DFT results

crystal, symmetry, system, theory, remark, result
GaInMnS4, R3m, -, r2SCAN+rVV10, without LO-TO splitting, highest-frequency Γ mode without LO–TO splitting 382 cm-1
angelellite (Fe4O11As2), -, at a temperature of 300 K, r2SCAN+U, -, median mean free path Λ of thermal energy carriers 49 nm; median group velocity of heat-carrying phonons 3.5 km s⁻¹; median lifetime of the phonons responsible for heat conduction 12 ps